When Rb (space group I4/mmm) is calculated with DFT (r2SCAN), the number of electrons in occupied 4p states per Rb atom is 6.0 and the E_F-referenced center of mass of the occupied Rb 4p partial DOS is -13.67 eV.
When AuIn5Se8 (space group P-42m) is calculated with r²SCAN+rVV10, the number of electrons in occupied 5d states per Au atom is 9.7, the occupied Au 5d band centre relative to the VBM is -2.79 eV, the number of electrons in occupied 5s states per In atom is 1.0, the occupied In 5s band centre relative to the VBM is -6.45 eV, the number of electrons in occupied 5p states per In atom is 1.6 and the number of electrons in occupied 4p states per Se atom is 4.5.
When Ta3W (space group Cm) is calculated with DFT (r2SCAN), the number of electrons in occupied 5d states per Ta atom is 4.0, the E_F-referenced center of mass of the occupied Ta 5d partial DOS is -1.87 eV, the number of electrons in occupied 5d states per W atom is 5.0 and the E_F-referenced center of mass of the occupied W 5d partial DOS is -2.05 eV.
When BaCa2Ag3 (space group P4/mmm) is calculated with DFT (r2SCAN), the number of electrons in occupied 5p states per Ba atom is 6.0, the E_F-referenced center of mass of the occupied Ba 5p partial DOS is -14.35 eV, the number of electrons in occupied 4d states per Ag atom is 9.9 and the E_F-referenced center of mass of the occupied Ag 4d partial DOS is -4.99 eV.
We ran DFT (r2SCAN) on MgTi5Zn6 (space group Immm) and found that its number of electrons in occupied 3d states per Ti atom is 3.2, its E_F-referenced center of mass of the occupied Ti 3d partial DOS is -1.40 eV, its number of electrons in occupied 3d states per Zn atom is 9.9 and its E_F-referenced center of mass of the occupied Zn 3d partial DOS is -7.28 eV.
We ran r²SCAN+U+rVV10 on C3H3LiMnO6 (space group P213) and found that its number of electrons in occupied 2p states per O atom is 4.8 and its occupied O 2p band centre relative to the VBM is -4.46 eV.
When Mn2FeAl (space group Pmm2) is calculated with DFT (r2SCAN), the number of electrons in occupied 3d states per Mn atom is 5.7, the E_F-referenced center of mass of the occupied Mn 3d partial DOS is -2.91 eV, the number of electrons in occupied 3d states per Fe atom is 6.9, the E_F-referenced center of mass of the occupied Fe 3d partial DOS is -2.33 eV, the number of electrons in occupied 3p states per Al atom is 2.7 and the E_F-referenced center of mass of the occupied Al 3p partial DOS is -3.69 eV.
We ran DFT (r2SCAN) on Ni9GaSi2 (space group P4/mmm) and found that its number of electrons in occupied 3d states per Ni atom is 8.8, its E_F-referenced center of mass of the occupied Ni 3d partial DOS is -2.12 eV, its number of electrons in occupied 4s states per Ga atom is 1.3, its E_F-referenced center of mass of the occupied Ga 4s partial DOS is -7.36 eV, its number of electrons in occupied 4p states per Ga atom is 2.5 and its E_F-referenced center of mass of the occupied Ga 4p partial DOS is -4.39 eV.
When NpPtGa5 (space group P4/mmm) is calculated with DFT (r2SCAN), the number of electrons in occupied 6d states per Np atom is 3.0, the E_F-referenced center of mass of the occupied Np 6d partial DOS is -3.53 eV, the number of electrons in occupied 5f states per Np atom is 4.1, the E_F-referenced center of mass of the occupied Np 5f partial DOS is -1.10 eV, the number of electrons in occupied 5d states per Pt atom is 8.8 and the E_F-referenced center of mass of the occupied Pt 5d partial DOS is -4.56 eV.
We ran DFT (r2SCAN) on KB3H8 (space group Cmcm) and found that its number of electrons in occupied 3p states per K atom is 6.0, its occupied K 3p band centre relative to the VBM is -11.80 eV, its number of electrons in occupied 2p states per B atom is 2.6, its occupied B 2p band centre relative to the VBM is -2.16 eV, its number of electrons in occupied 1s states per H atom is 0.9 and its occupied H 1s band centre relative to the VBM is -2.83 eV.
When LaAg2Al4 (space group Cmmm) is calculated with DFT (r2SCAN), the number of electrons in occupied 5d states per La atom is 2.3, the E_F-referenced center of mass of the occupied La 5d partial DOS is -1.98 eV, the number of electrons in occupied 4f states per La atom is 0.1, the E_F-referenced center of mass of the occupied La 4f partial DOS is -1.47 eV, the number of electrons in occupied 4d states per Ag atom is 9.7 and the E_F-referenced center of mass of the occupied Ag 4d partial DOS is -5.81 eV.
We ran r²SCAN+rVV10 on BaCuMgTe3 (space group Cmcm) and found that its number of electrons in occupied 5p states per Ba atom is 6.0, its E_F-referenced center of mass of the occupied Ba 5p partial DOS is -13.17 eV, its number of electrons in occupied 3d states per Cu atom is 9.8, its E_F-referenced center of mass of the occupied Cu 3d partial DOS is -2.37 eV, its number of electrons in occupied 5s states per Te atom is 1.9 and its E_F-referenced center of mass of the occupied Te 5s partial DOS is -10.58 eV.